Formula & System & Theory & Remark & Reactive adsorption energy from the gas (negative if exothermic) [eV] \\
\hline
MeSH adsorbed on bare Si(100), with buckled dimers (p(2×2)) & coverage 0.85 per nm², reacted: split into CH3S (on Si) and H (on Si), 1 S-H bond opened & rev-vdW-DF2//r2SCAN+rVV10 & the same calculation in r2SCAN+rVV10 missed its lab check; other products may be lower & -2.54 \\
tBuOH adsorbed on bare monoclinic HfO2(-111) & coverage 0.76 per nm², reacted: split into C4H9O (on Hf) and H (on O), 1 O-H bond opened & rev-vdW-DF2//r2SCAN+rVV10 & other products may be lower & -1.67 \\
O$_2$ adsorbed on low-cristobalite SiO$_2$(101) with a surface Si–CH$_3$ density of 4.9 nm⁻² & coverage 0.61 per nm², reacted: CH3O2 (with CH3 from the surface, on Si) & RPBE-D3//r2SCAN+rVV10 & not checked against measurements; other products may be lower & -1.36 \\